formula; space group; case; method; remark; result
Na2LaBiSeS3; Pm; -; PBEsol; doubtful; m_e* 0.38 m_0
AgNiIn3; P3m1; -; PBEsol; -; formation enthalpy -0.08 eV per atom
CsBeAs; P63/mmc; -; vdW-DF3-opt1; -; formation enthalpy -0.42 eV per atom
GaMoO4F; P4/nmm; -; PBEsol; -; formation enthalpy -2.06 eV per atom
Ga3SbN3As; P3m1; in the Ga3AlN3As lattice; AM05; -; average DOS within approximately ±0.2 eV of the Fermi level 0.234 states/eV per atom
ScInN2; P3m1; -; MS-B86bl; doubtful; hole effective mass m_h* harmonically averaged over directions 0.502 m_0
InAl3P4; P-4m2; under 2 GPa pressure; PET-OMat-S+D3(BJ) (machine-learned potential); -; cell volume per atom 20.9 Å³/atom
NaScOsH6; F-43m; under 8 GPa pressure; PBEsol; -; "lattice parameter a 6.525 Å; density ρ 6.318 g cm⁻³; average nearest-neighbor distance 1.834 Å; mean bond length between the Sc site and its 12 nearest neighbours 2.308 Å"